DFT results

With HSE06 on r²SCAN+rVV10 geometries, we obtain for the Al_Hf point defect in Pca21-Hf0.5Zr0.5O2, located at the 90° domain wall (head-to-tail configuration, wall plane (011)) (a twin that exchanges b and c, by the operation (a,c,b), cations ordered in planes that alternate along a, charge -1, defect at (0, 0, 0) of the non-polar parent's cell, one defect per 75 Å² of wall) (remark: not checked against measurements; the periodic cell distorts the wall's potential step; the wall slides freely from some places; uncorrected for its images' field, which can attract the wall) a trapping energy of the defect at the domain wall, positive if attractive of 0.239 eV.

Calculations on Zr impurity replacing Hf at the 180° DW on (010) in the polar o-phase (Pca2_1) of Hf0.5Zr0.5O2 (with the tetragonal pattern kept and the polar layers in register, cations ordered in planes that alternate along c, at +1% biaxial strain across the polar axis, charge 0, defect at (0, 0, 0) of the non-polar parent's cell, one defect per 53 Å² of wall) with PBEsol on r²SCAN+rVV10 geometries (remark: not checked against measurements) yield a trapping energy of the defect at the domain wall, positive if attractive of 0.016 eV and a magnitude of the defect energy difference between the two domains of 0.000 eV.